{"compound": "Ba2SrPbTe2S2", "space_group": "P2/m", "method": "MS2", "E_form [eV/atom]": -1.59}
{"compound": "ScNbMn2", "space_group": "P4/mmm", "method": "DFT-r2SCAN", "E_form [eV/atom]": 0.00}
{"compound": "Zr6PtSb2", "space_group": "P-62m, #189", "system": "biaxial ε_∥ = +3.6%, (11-20) plane", "method": "DFT-HSE06", "mean atomic volume [Å³/atom]": 22.7}
{"compound": "Hg4O2TeS", "space_group": "Cm, #8", "method": "SCAN", "D(E) averaged from about 0.4 eV below to about 0.4 eV above E_F [states/eV per atom]": 0.155}
{"compound": "In3GaSe3S", "space_group": "R3m, #160", "method": "PET-OMat-S+D3(BJ) (machine-learned potential)", "mean atomic volume [Å³/atom]": 27.3}
{"compound": "ZrVPb", "space_group": "I4/mmm, #139", "system": "in the unit cell of ZrVSb", "method": "r2SCAN+SOC", "calculated band gap E_g [eV]": 0.00}
{"compound": "Sr4MgO5", "space_group": "I4/mmm, #139", "method": "MGGAC", "calculated direct gap E_g,dir [eV]": 3.832}
{"compound": "anatase HfO2", "space_group": "I41/amd", "system": "at 3 GPa", "method": "optB88-vdW", "remark": "without LO-TO splitting", "top zone-centre optical mode [1/cm]": 666, "lab value": "HfO2 (monoclinic, P21/c) at ambient pressure: highest zone-centre phonon = 774 cm⁻¹ (highest Raman-active mode, Raman spectroscopy)"}
{"compound": "Ga5AsSb4", "space_group": "Imm2", "method": "DFT-r2SCAN", "remark": "doubtful: the gap is so narrow that the bands may be inverted", "average electron effective mass [mₑ]": 0.02}
{"compound": "Na3Ag3Sb2", "space_group": "R-3m, #166", "system": "+1% [0001] uniaxial strain", "method": "r2SCAN0", "mean atomic volume [Å³/atom]": 26.3}
{"compound": "SnGe2C", "space_group": "R3m, #160", "method": "r2SCAN+SOC", "mean atomic volume [Å³/atom]": 19.3}
{"compound": "MgZrZnSn", "space_group": "Pmmm", "method": "BLYP", "D(E) averaged from about 0.2 eV below to about 0.2 eV above E_F [states/eV per atom]": 0.375, "average electron speed at the Fermi level [10⁵ m/s]": 6.136}
{"compound": "ZrTi3Zn4", "space_group": "P4mm, #99", "method": "DFT-PBEsol", "bulk modulus [GPa]": 112}
{"compound": "SrAl", "space_group": "Pm-3m, #221", "method": "r2SCAN+D3(BJ)+SOC", "remark": "doubtful", "D(E) averaged from about 0.2 eV below to about 0.2 eV above E_F [states/eV per atom]": 0.564, "average electron speed at the Fermi level [10⁵ m/s]": 7.283}
{"compound": "Ag2ZnGeSe2Te2", "space_group": "C2, #5", "method": "DFT-r2SCAN", "remark": "doubtful: the gap is so narrow that the bands may be crossed or inverted", "calculated band gap E_g [eV]": 0.12}
{"compound": "CrB-type yttrium monosilicide", "method": "DFT (LDA)", "D(E) averaged from about 0.2 eV below to about 0.2 eV above E_F [states/eV per atom]": 0.535, "average electron speed at the Fermi level [10⁵ m/s]": 4.262}